{"formula": "orthorhombic Ni2AuGa(100)", "sg": "Pmma, #51", "case": "8.9 Å thick", "xc": "DFT-r2SCAN", "DOS within ~0.2 eV of EF [states/eV per atom]": 0.586}
{"formula": "monoclinic PdNi2Ge2(010)", "sg": "Pm, #6", "case": "9.2 Å thick", "xc": "DFT-PBEsol", "DOS within ~0.2 eV of EF [states/eV per atom]": 0.566}
{"formula": "tetragonal Ti4Co5Cu(101)", "sg": "P4/mmm, #123", "case": "8.7 Å thick", "xc": "DFT-r2SCAN", "remark": "doubtful", "DOS within ~0.2 eV of EF [states/eV per atom]": 0.545, "spin polarisation of the electronic states near the Fermi level [%]": 11.29, "largest local magnetic moment (spin contribution) [μ_B]": 1.610}
{"formula": "tetragonal Ta4Al5(100)", "sg": "I4/mmm, #139", "case": "8.8 Å thick", "xc": "DFT-PBEsol", "DOS within ~0.2 eV of EF [states/eV per atom]": 0.627}